According to DFT-PBEsol, AgBa2Sb in Fm-3m ((001) in-plane biaxial strain of +3%) (remark: doubtful) has an energy relative to the unstrained cell of 12.59 meV/atom. At the rigid-ion Morse (force field) level, Ti2BaSrO6 in P4/mmm ((001) in-plane biaxial strain of -2%) shows an energy relative to the unstrained cell of 7.653 meV/atom and a mean in-plane stress, positive in tension of -5.101 GPa. At the DFT-PBEsol level, SnCa6GeO2 in P4/mmm ((001) plane strained biaxially by +2.4%, remaining dimensions unchanged) shows an energy relative to the unstrained cell of 10.64 meV/atom and a mean in-plane stress, positive in tension of 3.278 GPa. At the rev-vdW-DF2 level, Ge2SbGaTe5 in P3m1 ((0001) in-plane biaxial strain of +2.4%) shows an energy relative to the unstrained cell of 6.093 meV/atom and a mean in-plane stress, positive in tension of 1.420 GPa. According to RPBE, a two-dimensional crystal of Ni2PClBr2 (uniaxially strained in-plane by +3%, normal to a shortest lattice vector, remaining dimensions unchanged) (remark: doubtful) has an energy relative to the unstrained cell of 3.129 meV/atom. According to PET-OMAD-S (machine-learned potential), ordered Mg0.375Zn0.625S in Pm ((100) in-plane biaxial strain of -1%) has an energy relative to the unstrained cell of 1.393 meV/atom and a mean in-plane stress, positive in tension of -1.091 GPa. At the PET-MAD-S 1.6 (machine-learned potential) level, MoW2Si6 in C222 ((001) in-plane biaxial strain of +2.4%) shows an energy relative to the unstrained cell of 17.86 meV/atom and a mean in-plane stress, positive in tension of 8.536 GPa. According to PET-MAD-S 1.6 (machine-learned potential), MoNbN2 in P-3m1 ((0001) plane strained biaxially by +3%, remaining dimensions unchanged) has an energy relative to the unstrained cell of 36.20 meV/atom and a mean in-plane stress, positive in tension of 17.63 GPa.